Computed values

AuKCsTeCl in Cmc21, #36 by r²SCAN -> net magnetic moment μ 0.00 Bohr magnetons per atom
Au3PdMo7V in C2/m, #12 by r²SCAN -> net magnetic moment μ 0.00 Bohr magnetons per atom
Ni14Zr7Y14KSi14Cl14 in P-3, #147 by r2SCAN+rVV10 -> net magnetic moment μ 0.00 Bohr magnetons per atom
Ba2Y2C5N10 in C2/m, #12 by GGA-PBEsol -> net magnetic moment μ 0.00 Bohr magnetons per atom
TaCuS2 in P-3m1, #164 by r²SCAN -> net magnetic moment μ 0.00 Bohr magnetons per atom
Sr3Ca3CuNi4O15 in P1 by r²SCAN (remark: the magnetic order is undecided) -> net magnetic moment μ 0.04 Bohr magnetons per atom
RhCa6Ba2 in Fm-3m, #225 by r2SCAN+rVV10 (remark: the magnetic order is undecided) -> net magnetic moment μ 0.00 Bohr magnetons per atom
K2NiF4-type ZrBa2S4 by vdW-DF3-opt2 -> net magnetic moment μ 0.00 Bohr magnetons per atom
Ga4Rh8Sc3Li in Pm-3m, #221 by r²SCAN -> net magnetic moment μ 0.00 Bohr magnetons per atom
Pt2Co3Fe in P4/mmm, #123 by r²SCAN -> net magnetic moment μ 1.59 Bohr magnetons per atom
FeCo2 in Fmmm by r²SCAN -> net magnetic moment μ 2.19 Bohr magnetons per atom
cobalt monoxide in P4/nmm, #129 by r2SCAN+U+rVV10 -> net magnetic moment μ 0.00 Bohr magnetons per atom
Ca8(OH)14Te·H2O in P1 by r2SCAN+rVV10 -> net magnetic moment μ 0.00 Bohr magnetons per atom
Sr2(SO4)2·H2O in P3121, #152 by r²SCAN -> net magnetic moment μ 0.00 Bohr magnetons per atom
Li2Si4O9 in Ccc2 by r2SCAN+rVV10 -> net magnetic moment μ 0.00 Bohr magnetons per atom
Cs14Ag7Bi6AuCl42 in P-1 by HSEsol -> net magnetic moment μ 0.00 Bohr magnetons per atom
Ge2As2S6ClF in Cm, #8 by HSE06+D3 -> net magnetic moment μ 0.00 Bohr magnetons per atom
TiBaN2 in Pbca, #61 by r2SCAN+rVV10 -> net magnetic moment μ 0.00 Bohr magnetons per atom
Cs4Mo4(NSO3)(SO4)7 in P1 by r2SCAN+U (remark: the magnetic order is undecided) -> net magnetic moment μ 0.23 Bohr magnetons per atom
Cu4Ga3BTe8 in C2 by r2SCAN+rVV10 -> net magnetic moment μ 0.00 Bohr magnetons per atom
Cs3SiB11H2 in I4mm, #107 by r2SCAN+rVV10 -> net magnetic moment μ 0.00 Bohr magnetons per atom
MoIn31O32 in P4mm, #99 by r²SCAN (remark: the magnetic order is undecided) -> net magnetic moment μ 0.05 Bohr magnetons per atom
In2CuAgSe4 in I-4, #82 by r²SCAN -> net magnetic moment μ 0.00 Bohr magnetons per atom
CdHgTeSe in R3m, #160 by r2SCAN+rVV10 -> net magnetic moment μ 0.00 Bohr magnetons per atom
BP in R3m by HSE -> net magnetic moment μ 0.00 Bohr magnetons per atom
manganostibite (Mn7SbO12As) by r2SCAN+U (remark: the magnetic order is undecided) -> net magnetic moment μ 0.24 Bohr magnetons per atom
Sn4KCs3P4 in P63mc, #186 by r²SCAN -> net magnetic moment μ 0.00 Bohr magnetons per atom
TaMnAl in Cmcm by r²SCAN -> net magnetic moment μ 0.00 Bohr magnetons per atom
Co16Ag3Li13C64O64 in R3m, #160 by r²SCAN -> net magnetic moment μ 0.00 Bohr magnetons per atom
delafossite CuYO2 in R-3m, #166 by HSE -> net magnetic moment μ 0.00 Bohr magnetons per atom
SnZn2S4 in I-4, #82 by HSE -> net magnetic moment μ 0.00 Bohr magnetons per atom
Al3Te2S in Cm by HSEsol -> net magnetic moment μ 0.00 Bohr magnetons per atom